First-principles data

Task: estimate the rev-vdW-DF2 result for Co(CH3NC(CH3)NCH2)/CoSi(100) (Co/Si-terminated).
Answer: shortest bond from adsorbate Co to surface Si 2.16 Å, shortest bond from adsorbate Co to surface Co 2.54 Å, shortest bond from adsorbate C to surface Si 1.94 Å, shortest bond from adsorbate N to surface Co 1.95 Å, longest Co-N bond length within the adsorbate 2.01 Å and longest C-N bond length within the adsorbate 1.47 Å

Task: estimate the rev-vdW-DF2 result for CoCl on the Si-terminated (111) surface of CoSi2 precovered with 2.7 Co/nm² (1.12 nm² cell) (remark: the program warned about an electronic state).
Answer: shortest bond from adsorbate Co to surface Si 2.29 Å, shortest bond from adsorbate Co to surface Co 2.55 Å, shortest bond from adsorbate Cl to surface Co 2.33 Å and Co-Cl bond length within the adsorbate 2.37 Å

Task: estimate the r²SCAN+rVV10 result for CoCp(CO)2 adsorbed on bare Si(100), with buckled dimers (p(2×2)) (coverage 0.85 per nm², intact) (remark: partly dissociated, with a bond stretched by over 18%).
Answer: shortest bond from adsorbate Co to surface Si 2.32 Å, shortest bond from adsorbate C to surface Si 1.91 Å, largest change in Co-C bond length on adsorption 0.605 Å, largest change in C-C bond length on adsorption 0.103 Å and largest change in C-H bond length on adsorption 0.025 Å